DFT results

Q: What does optB88-vdW give for rock-salt GaTe in Fm-3m (at 4 GPa)?
A: The density of states within about 0.2 eV of the Fermi energy is 0.393 states/eV per atom and the average band velocity magnitude at EF is 11.51 10⁵ m/s.

Task: estimate the TASK result for Li₂SnF₆ in R3.
Answer: effective mass of electrons 1.30 m0